DFT results

* La2Ni2Ga (Immm, orthorhombic), on the lattice of Y2Ni2Ga: HSE06 near-Fermi-level density of states (DOS, window half-width ≈ 0.2 eV) 0.500 states/eV per atom
* La2Pd2PBiO2 (P4mm, tetragonal), at 10 GPa: LDA near-Fermi-level density of states (DOS, window half-width ≈ 0.2 eV) 0.430 states/eV per atom
* TaNiSi (F-43m, cubic), at 15 GPa: HSE12s near-Fermi-level density of states (DOS, window half-width ≈ 0.2 eV) 0.484 states/eV per atom, mean magnitude of the group velocity on the Fermi surface 5.361 10⁵ m/s
* CaMg2Pd3 (P4/mmm, tetragonal): r2SCAN (remark: doubtful) near-Fermi-level density of states (DOS, window half-width ≈ 0.2 eV) 0.345 states/eV per atom
* TaCuNi (P6_3/mmc, hexagonal): LDA near-Fermi-level density of states (DOS, window half-width ≈ 0.2 eV) 0.732 states/eV per atom
* MoP2 (molybdenum diphosphide) (C2/m, monoclinic): WC near-Fermi-level density of states (DOS, window half-width ≈ 0.2 eV) 0.231 states/eV per atom
* Pt2CuSi (P4/mmm, tetragonal): AM05 near-Fermi-level density of states (DOS, window half-width ≈ 0.2 eV) 0.360 states/eV per atom, mean magnitude of the group velocity on the Fermi surface 6.166 10⁵ m/s
* NbZn2Si (P4/mmm, tetragonal): r2SCAN near-Fermi-level density of states (DOS, window half-width ≈ 0.2 eV) 0.487 states/eV per atom, mean magnitude of the group velocity on the Fermi surface 5.812 10⁵ m/s, isotropically averaged Drude plasma energy 6.444 eV, intraband plasma energy for polarisation parallel to the basal plane 6.946 eV, ωp ∥ c 5.298 eV, mean ρ0 × λ over crystal directions 8.644 10⁻¹⁶ Ω m²